Simulation summary

With a thermal average over PBEsol's bands (fitted to HSE06's, with spin-orbit coupling), we obtain for ZnBeTe2 (I-42d) (carriers: holes) a valence-band conductivity effective mass based on HSE06 bands of 0.440 mₑ.